Formula	Symmetry	System	Theory	Remark	Result
OsAl	Pm-3m	interstitial Al, Al-Al dumbbell on Al's site, oriented about ⟨110⟩	r²SCAN + dilute-defect thermodynamics with r²SCAN vibrations	not checked against measurements; uses lower magnetic states in which it wasn't relaxed	log10 of the equilibrium concentration per lattice site at 400 °C (stoichiometric crystal) -40.5; log10 of the equilibrium concentration per lattice site at 400 °C (0.2 at.% excess Al) -38.6; log10 of the equilibrium concentration per lattice site at 400 °C (0.2 at.% excess Os) -42.3
Al5Mo	R-3c	point defect Al_Mo	PBEsol + dilute-defect thermodynamics with r²SCAN vibrations	not checked against measurements	log10 of the equilibrium concentration per lattice site at 400 °C (stoichiometric crystal) -7.1; log10 of the equilibrium concentration per lattice site at 400 °C (0.2 at.% excess Al) -2.7; log10 of the equilibrium concentration per lattice site at 400 °C (0.2 at.% excess Mo) -19.0
Al3Os2	I4/mmm	point defect Vac_Os	RPBE + dilute-defect thermodynamics with r²SCAN vibrations	the same calculation in r2SCAN missed its lab check on diffusion in compounds; uses lower magnetic states in which it wasn't relaxed	log10 of the equilibrium concentration per lattice site at 400 °C (stoichiometric crystal) -12.3; log10 of the equilibrium concentration per lattice site at 400 °C (0.2 at.% excess Al) -7.6; log10 of the equilibrium concentration per lattice site at 400 °C (0.2 at.% excess Os) -16.9
Al2Lu	Fd-3m	point defect Al_i, two Al atoms sharing one Al site, pair axis roughly ∥ ⟨10-1⟩	PBEsol + dilute-defect thermodynamics with r²SCAN vibrations	not checked against measurements	log10 of the equilibrium concentration per lattice site at 400 °C (stoichiometric crystal) -26.7; log10 of the equilibrium concentration per lattice site at 400 °C (0.2 at.% excess Al) -24.3; log10 of the equilibrium concentration per lattice site at 400 °C (0.2 at.% excess Lu) -29.2
Ru2Si	Pnma	point defect Ru_Si	r²SCAN + dilute-defect thermodynamics with r²SCAN vibrations	not checked against measurements	log10 of the equilibrium concentration per lattice site at 400 °C (stoichiometric crystal) -7.5; log10 of the equilibrium concentration per lattice site at 400 °C (0.2 at.% excess Ru) -2.7; log10 of the equilibrium concentration per lattice site at 400 °C (0.2 at.% excess Si) -12.3
Zr3Al	Pm-3m	Zr vacancy	PBEsol + dilute-defect thermodynamics with r²SCAN vibrations	the same calculation in r2SCAN missed its lab check on diffusion in compounds	log10 of the equilibrium concentration per lattice site at 400 °C (stoichiometric crystal) -15.4; log10 of the equilibrium concentration per lattice site at 400 °C (0.2 at.% excess Al) -14.7; log10 of the equilibrium concentration per lattice site at 400 °C (0.2 at.% excess Zr) -16.2
Al3Ni2	P-3m1	point defect Vac_Al, 2-fold Wyckoff position with site symmetry 3m.	r²SCAN + dilute-defect thermodynamics with r²SCAN vibrations	this method missed its lab check on diffusion in compounds	log10 of the equilibrium concentration per lattice site at 400 °C (stoichiometric crystal) -22.1; log10 of the equilibrium concentration per lattice site at 400 °C (0.2 at.% excess Al) -22.8; log10 of the equilibrium concentration per lattice site at 400 °C (0.2 at.% excess Ni) -20.9
TiSi2	Fddd	interstitial Ti, Ti-Si dumbbell on Si's site, lowest such form found, with a the shortest axis and c the longest	r²SCAN + dilute-defect thermodynamics with r²SCAN vibrations	not checked against measurements	log10 of the equilibrium concentration per lattice site at 400 °C (stoichiometric crystal) -26.8; log10 of the equilibrium concentration per lattice site at 400 °C (0.2 at.% excess Si) -38.7; log10 of the equilibrium concentration per lattice site at 400 °C (0.2 at.% excess Ti) -17.6
copper dialuminide	I4/mcm	point defect Vac_Cu	r²SCAN + dilute-defect thermodynamics with r²SCAN vibrations	this method missed its lab check on diffusion in compounds	log10 of the equilibrium concentration per lattice site at 400 °C (stoichiometric crystal) -5.6; log10 of the equilibrium concentration per lattice site at 400 °C (0.2 at.% excess Al) -4.2; log10 of the equilibrium concentration per lattice site at 400 °C (0.2 at.% excess Cu) -6.9
AlZr	Cmcm	point defect Vac_Al	PBEsol + dilute-defect thermodynamics with r²SCAN vibrations	the same calculation in r2SCAN missed its lab check on diffusion in compounds	log10 of the equilibrium concentration per lattice site at 400 °C (stoichiometric crystal) -15.4; log10 of the equilibrium concentration per lattice site at 400 °C (0.2 at.% excess Al) -18.3; log10 of the equilibrium concentration per lattice site at 400 °C (0.2 at.% excess Zr) -12.6
rhodium	Fm-3m	point defect Vac_Rh	PBEsol + dilute-defect thermodynamics with r²SCAN vibrations	the same calculation in r2SCAN missed its lab check on diffusion in compounds, but not in pure metals	log10 of the equilibrium concentration per lattice site at 400 °C -14.4
ruthenium monosilicide	Pm-3m	point defect Vac_Ru	r²SCAN + dilute-defect thermodynamics with r²SCAN vibrations	this method missed its lab check on diffusion in compounds	log10 of the equilibrium concentration per lattice site at 400 °C (stoichiometric crystal) -2.8; log10 of the equilibrium concentration per lattice site at 400 °C (0.2 at.% excess Ru) -3.2; log10 of the equilibrium concentration per lattice site at 400 °C (0.2 at.% excess Si) -2.3
AlHf	Cmcm	point defect Hf_Al	r²SCAN + dilute-defect thermodynamics with r²SCAN vibrations	not checked against measurements	log10 of the equilibrium concentration per lattice site at 400 °C (stoichiometric crystal) -9.6; log10 of the equilibrium concentration per lattice site at 400 °C (0.2 at.% excess Al) -16.5; log10 of the equilibrium concentration per lattice site at 400 °C (0.2 at.% excess Hf) -2.7
AlSc	Pm-3m	point defect Al_Sc	RPBE + dilute-defect thermodynamics with r²SCAN vibrations	not checked against measurements	log10 of the equilibrium concentration per lattice site at 400 °C (stoichiometric crystal) -5.6; log10 of the equilibrium concentration per lattice site at 400 °C (0.2 at.% excess Al) -2.7; log10 of the equilibrium concentration per lattice site at 400 °C (0.2 at.% excess Sc) -8.2
Mo5Si3	I4/mcm	Mo vacancy, site of multiplicity 4 and symmetry -42m	RPBE + dilute-defect thermodynamics with r²SCAN vibrations	the same calculation in r2SCAN missed its lab check on diffusion in compounds	log10 of the equilibrium concentration per lattice site at 400 °C (stoichiometric crystal) -7.7; log10 of the equilibrium concentration per lattice site at 400 °C (0.2 at.% excess Mo) -9.7; log10 of the equilibrium concentration per lattice site at 400 °C (0.2 at.% excess Si) -5.3
osmium monosilicide	Pm-3m	point defect Si_Os	RPBE + dilute-defect thermodynamics with r²SCAN vibrations	not checked against measurements; uses lower magnetic states in which it wasn't relaxed	log10 of the equilibrium concentration per lattice site at 400 °C (stoichiometric crystal) -21.4; log10 of the equilibrium concentration per lattice site at 400 °C (0.2 at.% excess Os) -30.7; log10 of the equilibrium concentration per lattice site at 400 °C (0.2 at.% excess Si) -12.0